The reaction O-SiHCl2* + OH → O-SiCl2* + H2O (hydrogen abstraction by a radical; following O-H* + SiHCl3 → O-SiHCl2* + HCl; the grafted Si is bonded to one O of the surface) on (101) surface of α-cristobalite SiO2 with 4.9 Q³ silanols per nm² (slab area 1.63 nm² per cell) was studied in transition-state theory on r²SCAN+rVV10 (remark: not checked against measurements; a higher saddle may lie on the way; depends by tenths of an eV on whether the radical is hydrogen-bonded; depends on whether the radical takes a hydrogen bond; the saddle covers only a later part of the step), where its log10 of the rate constant of crossing the barrier in s⁻¹ (from the start of the path, 100 °C) equals -4.2, its log10 of the rate constant of crossing the barrier in s⁻¹ (from the start of the path, 200 °C) equals -0.8, its log10 of the rate constant of crossing the barrier in s⁻¹ (from the start of the path, 300 °C) equals 1.4 and its log10 of the rate constant of crossing the barrier in s⁻¹ (from the start of the path, 400 °C) equals 2.9.